Calculated properties

| formula | symmetry | case | theory | remark | result |
|---|---|---|---|---|---|
| bare Cu(111) | - | surface Cu atom (bonded to H and 9 Cu, and to Si of the adsorbate; 0.1 Å above the adsorbate-free surface's top heavy atom; one of 2 alike) beside intact adsorbed SiH3Cl, coverage 1.14 per nm² | r²SCAN on r²SCAN+rVV10 geometries | at best metastable, as a reacted form is lower | Cu Bader charge (ground state) -0.03 e; Cu Bader charge (core-hole state, incl. hole charge) 0.49 e |
| Rh | Fm-3m, cubic | copper on a rhodium site at a coherent twin boundary (CTB) on (111) | r²SCAN | - | QTAIM charge of Cu in the site adjacent to the fault plane 0.23 e; distance between copper and its closest atom, for Cu on the site nearest the fault plane 2.683 angstrom; Q_Bader(Cu), far from the fault 0.24 e; shortest interatomic distance to Cu at a site far from the fault 2.678 angstrom; relaxation volume Ω_rel in the bulk-like region distant from the fault -1.6 Å^3 |
| interstitial Cu in amorphous Ru50Ti50 | - | relaxed from the largest voids, site-averaged | r²SCAN | a learned potential made the glass | net Bader charge on Cu at the saddle point of the lowest-barrier jump -0.69 e; V_B(Cu) at the TS of the lowest-E_a hop 15.0 Å^3; μ(Cu) at the saddle point, lowest-barrier hop 0.0 μB; nearest-neighbor distance of Cu at the saddle point of the lowest-barrier hop 2.35 angstrom |
| an extra Cu atom in porous organosilicate glass (SiCOH) with two methyl groups to three Si | - | charge +2, mean over cells' lowest sites | r²SCAN | the glass is a bond-switching model | electrons lost by Cu according to Bader charge analysis 1.24 e; N↑ − N↓ 1 μB |
| one Cu atom on free-standing graphene with a divacancy whose 4 rim atoms are replaced by N and O in turn | - | where it lands | r²SCAN+rVV10 | - | electrons lost by Cu according to Bader charge analysis 0.76 e; Hirshfeld atomic spin moment, Cu 0.00 μB; N↑ − N↓ 0 μB; closest Cu–N distance 1.90 angstrom; closest Cu–O distance 2.08 angstrom |